Calculated properties

We ran r2SCAN ΔSCF on r2SCAN+rVV10 geometries on a C atom (bonded to O and Co; one of 2 alike) of intact adsorbed CoCp(CO)2 on bare Al(111) slab (adsorption density 0.91 nm⁻²) (remark: its lab check passed, but had no case like this; partly dissociated, with a bond stretched by over 18%) and found that its core-level C 1s binding energy (from the Fermi level, calibrated to one measured line) is 286.15 eV.

When the etch step (*O)2Si(OH)2 + H2O(g) → (*O)Si(OH)3 + *OH (H2O breaking the Si-O back bond; once the site has reacted with 1 H2O) on α-cristobalite SiO2(101) with 4.9 NH2 per nm² (1.63 nm² cell) is calculated with transition-state theory on RPBE//r2SCAN+rVV10 (remark: r2SCAN+rVV10 missed its lab check on barriers; the surface is metastable, as it has a lower form), the log10 of the rate of crossing the barrier in s⁻¹ (from the gas at 1 Torr, per free site, 25 °C) is -21.8, the log10 of the rate of crossing the barrier in s⁻¹ (from the gas at 1 Torr, per free site, 250 °C) is -11.9 and the log10 of the rate of crossing the barrier in s⁻¹ (from the gas at 1 Torr, per free site, 600 °C) is -6.5.

When zinc-blende ZnSe (F-43m) is calculated with GGA-PBEsol, the on-site force constant of Se (in any direction) is 8.8 eV/Å².

When an O vacancy near the interface of SiO2 on Si3N4 (model 2) (5.4 Å into the amorphous SiO2 from interface 1, at a site bonded to 2 Si, Fermi level at the VBM of amorphous Si3N4, against O2 molecules) is calculated with r²SCAN (remark: one site in one model; the carrier is trapped on other atoms nearby; its rebonding leaves an atom further out short of a bond; not checked against measurements), the formation energy (charge +1) is 6.13 eV.

We ran RPBE//rev-vdW-DF2 on CH2 adsorbed on Ru(0001) precovered with 1.3 cod per nm² (1.59 nm² cell, cod: 1,5-cyclooctadiene) (remark: the same calculation in rev-vdW-DF2 missed its lab check on clean surfaces; the clean surface's cell may differ in width) and found that its change in adsorption energy from the clean surface (positive if weaker) is 0.06 eV.

We ran r²SCAN on an O atom (bonded to 2 In and 2 Zn; 3.24 Å from the defect) at an O vacancy with one H 2.5 Å away (charge -1; as H on metal; the missing O was bonded to 1 In and 3 Zn; the metals nearest to the vacant site are Zn at 1.5 Å, Zn at 1.7 Å, In at 2.1 Å, Zn at 2.1 Å and Zn at 3.1 Å) in amorphous In-Zn-O with In:Zn = 1:3 (remark: not checked against measurements; a learned potential made the glass; it may ionize in a larger cell; metals trap two of the electrons, and in HSE06 such forms are almost never as stable as charge +1; without the cell's charged background, about 0.2 eV higher per unit of positive charge; with the core hole its sign may differ) and found that its initial-state O 1s binding-energy shift (relative to its element's mean in the defect-free film) is 0.35 eV and its initial-state O 1s binding-energy shift (relative to the same atom without the defect) is 0.24 eV.

When the H$_\text{i}$–Sc$_\text{Hf}$ pair in monoclinic hafnium(IV) oxide (P2$_1$/c, No. 14) (charge state 0) is calculated with r²SCAN (remark: such values missed their lab check, which had only other elements; the frozen core may make Hf's shifts 10 to 20% too large), the initial-state Hf 4f binding-energy shift from the perfect crystal (one atom 2.9 Å from the defect's centre) is 0.09 eV, the initial-state Hf 4f binding-energy shift from the perfect crystal (one atom 3.3 Å from the defect's centre, the lower in value of 2 sorts there) is -0.04 eV and the initial-state Hf 4f binding-energy shift from the perfect crystal (one atom 3.3 Å from the defect's centre, the higher in value of 2 sorts there) is 0.23 eV.

When a Zn atom (bonded to 4 O; to 5 O without the defect; 2.28 Å from the defect) at an O vacancy (charge +2; the missing O was bonded to 2 Ga and 2 Zn; nearest metals Ga at 1.9 Å, Zn at 2.2 Å, Zn at 2.3 Å, Ga at 3.3 Å and Zn at 3.6 Å) in amorphous Ga-Zn-O with Ga:Zn = 1:1 is calculated with LAK on r2SCAN geometries (remark: such values missed their lab check; a learned potential made the glass; includes a lasting rearrangement of the glass), the quadrupole coupling C_Q of ⁶⁷Zn is 18.7 MHz.

When Sn on Ga's site with added H near the interface of amorphous Al2O3 on β-Ga2O3(-201) (0.5 Å into the β-Ga2O3 from interface 1) is calculated with r²SCAN (remark: one site in one model; not checked against measurements), the passivation reaction energy (negative if exothermic) exchanging atoms with H2 molecules (Fermi level at mid-gap of β-Ga2O3) is -0.55 eV.

When an O atom (bonded to 4 Zn at 1.88 to 2.01 Å) in a-In–Ga–Zn–O with cation ratio In:Ga:Zn = 5:1:6 (quenched structure 6, no defects) is calculated with r²SCAN (remark: such values missed their lab check; a learned potential made the glass), the quadrupole coupling C_Q of ¹⁷O is 2.59 MHz and the field-gradient asymmetry η is 0.69.

We ran r2SCAN molecular dynamics on the recoil ejection of H from the surface of clean W(110) surface after addition of 21.2 H/nm² (individual trajectory of hydrogen recoiling perpendicularly outward from the very top of the slab, initial kinetic energy 2.985 eV, 2 H–W bonds to the surface, 0 K, 0.85 nm² cell) and found that its greatest force pulling the H back is 2.18 eV/Å, its rise of the H at the greatest force is 0.80 Å, its angle of its flight from the normal (as the H comes clear) is 19 degrees, its kinetic energy of its lateral motion (as the H comes clear) is 0.01 eV, its kinetic energy of the slab (as the H comes clear) is 0.11 eV and its largest displacement in the slab (as the H comes clear) is 0.36 Å.

We ran ωB97M-V//r2SCAN+rVV10 on acetic acid adsorbed on hydroxylated MgO(111), with 13.1 bridging OH per nm² (coverage 1.09 × 10¹⁴ cm⁻², molecular state) (remark: not checked against measurements) and found that its adsorption energy (negative if bound) is -0.78 eV.

When silicon replacing phosphorus at the indium core of the Lomer edge dislocation in indium monophosphide (F$\bar{4}$3m, No. 216) (Burgers vector 1/2⟨110⟩, line along ⟨110⟩, glide plane (001), core structure: 5/7 ring, one defect per 16.7 Å of line) is calculated with r²SCAN (remark: this method missed its lab check in Si; the core shifts or is rebuilt, so it depends on the defects' spacing; includes the potential of a charged line, which depends on the cell; the crystal between the cell's cores is strongly sheared), the binding energy to the dislocation (positive if they attract, Fermi level at mid-gap, charge +1 at the core and -1 in the bulk) is 0.48 eV and the binding energy to the dislocation (positive if they attract, charge -1) is 0.55 eV.

When the gas-phase reaction HfPh(OMe)3 → Hf(OMe)3 + Ph is calculated with a collision-limit estimate on PBE0-D3(BJ) (remark: not checked against measurements), the log10 of an upper bound on the high-pressure rate constant in s⁻¹ (200 °C) is -19.1, the log10 of an upper bound on the high-pressure rate constant in s⁻¹ (300 °C) is -12.3 and the log10 of an upper bound on the high-pressure rate constant in s⁻¹ (400 °C) is -7.6.

When the product complex of the gas-phase protolysis Hf(N(CH3)2)3Cp + HI → Hf(N(CH3)2)2CpI + HN(CH3)2 (multiplicity = 1) is calculated with ωB97M-V//ωB97X-D3(BJ) (remark: not checked against measurements), the enthalpy at 298 K relative to the separated reactants is -146.0 kJ/mol.

When an H atom (of a hydroxyl; nearest O at 0.983 and 1.66 Å; its O has Ga at 1.88 Å (which has 4 O), Zn at 2.00 Å (3 O)) at two interstitial H from a split H2 (charge 0; as one H on metal and a hydroxyl; the metals nearest to either H are Zn at 1.7 Å, Zn at 1.7 Å, Zn at 2.3 Å, Ga at 2.4 Å and Ga at 2.6 Å) in low-density a-InGaZnO$_4$ (ρ = 5.53 g/cm³) is calculated with r²SCAN (remark: such values missed their lab check, which had only other elements; a learned potential made the glass), the quadrupole coupling C_Q of ²H is 0.232 MHz and the field-gradient asymmetry η is 0.02.

When the etch step (*N)2(*NH)Si(NH2) + HF(g) → (*N)(*NH)SiF(NH2) + *NH (HF breaking the Si-N back bond (to *N), with a neighbouring group of the surface as the proton's relay) on NH$_2$/NH-terminated a-Si$_3$N$_4$ (4.3 NH$_2$ nm⁻², 4.3 NH nm⁻²) (Si center with Si-N distances of 1.71, 1.71, 1.81 and 1.85 Å before reaction, 1.85 Å bond cleaved, 1.16 nm² simulation cell) is calculated with r2SCAN+rVV10 (remark: one patch of a glass that a learned potential made; one site of one small amorphous model; the saddle covers only a later part of the step; the surface is metastable, as it has a lower form), the zero-point correction to the activation barrier (from an intermediate) is -0.14 eV and the zero-point correction to the transition-state energy (relative to the separated reactants) is 0.14 eV.

When a rearranged configuration of clean monoclinic ZrO$_2$(001) after HBr adsorption at 11.2 molecules/nm² (1.07 nm² surface cell) is calculated with r2SCAN+rVV10 (remark: a rebuilt layer, which a real surface needn't reach), the mean Bader charge before the modification (surface Zr bonded to 1 Br of the added atoms) is 2.61 e, the mean Bader charge after the modification (surface Zr bonded to 1 Br of the added atoms) is 2.68 e, the mean length of the intact back bonds to O before the modification (surface Zr bonded to 1 Br of the added atoms) is 2.103 Å and the mean length of the intact back bonds to O after the modification (surface Zr bonded to 1 Br of the added atoms) is 2.135 Å.

When chlorine atom replacing iridium at the Σ3 [1$\bar{1}$0](112) symmetric tilt grain boundary in IrAl of CsCl type (areal solute density 1/0.88 nm⁻²) is calculated with RPBE (remark: not checked against measurements), the segregation energy from a substitutional site in bulk IrAl (negative if bound) (most stable site) is -1.09 eV.

When SiH$_3$SiH$_2$ on Ni/Si-terminated NiSi(111) in the presence of preadsorbed CO (8.6 × 10¹⁴ cm⁻²) (surface cell area 1.16 nm²) is calculated with rev-vdW-DF2 (remark: this method missed its lab check on clean surfaces; the surface itself rearranges; the layer rearranges into a higher form than its reference, and a lower one may exist), the formation energy (against SiH4(g) and H2(g)) is 0.24 eV and the change in adsorption energy from the clean surface (positive if weaker) is 1.23 eV.

When the transition state of the gas-phase ligand exchange Ru(Me-amd)2(CO)2 + BCl3 → Ru(Me-amd)Cl(CO)2 + BCl2N(C(CH3)(NCH3))(CH3) (singlet path, step 1 of 2; Me-amd: N,N'-dimethylacetamidinate) is calculated with ωB97X-D3(BJ), the magnitude of the imaginary frequency is 135 cm-1 and the total Hirshfeld charge on the first reactant's atoms is 0.42 e.

We ran r²SCAN on near-interfacial V_O in Si$_{0.75}$Ge$_{0.25}$(001)/SiO$_2$/HfO$_2$ (Si$_{0.75}$Ge$_{0.25}$ pseudomorphic to Si) (0.3 Å into the Si0.75Ge0.25 from interface 1, the upper (001) face of Si0.75Ge0.25 against SiO2, total charge 0, reaction: Si-Si + H2S → Si-SH + H-Si) (remark: one path at one site in one model; an end point may not be fully relaxed; more than one step, with one saddle converged; the path dips below its end; not checked against measurements) and found that its reverse barrier is 0.24 eV.

We ran HSE06 on r2SCAN geometries on an O atom (bonded to 4 In; 3.68 Å from the defect) at interstitial H (charge +1; as a hydroxyl; nearest metals In at 2.8 Å, Zn at 2.8 Å, In at 2.9 Å, Ga at 3.4 Å and In at 3.7 Å) in amorphous In-Ga-Zn oxide (In:Ga:Zn = 10:1:1) (remark: such values missed their lab check; a learned potential made the glass; includes a lasting rearrangement of the glass) and found that its quadrupole coupling C_Q of ¹⁷O is -2.57 MHz.

When gaseous BiPh (name: phenylbismuth) is calculated with G0W0@ωB97X-D3(BJ)//ωB97X-D3(BJ) (remark: not checked against measurements), the binding energy of occupied level 7 (counted from the highest, with levels of like energy grouped) is 12.2 eV, the binding energy of occupied level 8 (counted from the highest, with levels of like energy grouped) is 12.6 eV, the binding energy of occupied level 9 (counted from the highest, with levels of like energy grouped) is 12.9 eV, the binding energy of occupied level 10 (counted from the highest, with levels of like energy grouped) is 13.4 eV, the binding energy of occupied level 11 (counted from the highest, with levels of like energy grouped) is 14.5 eV and the binding energy of occupied level 12 (counted from the highest, with levels of like energy grouped) is 14.9 eV.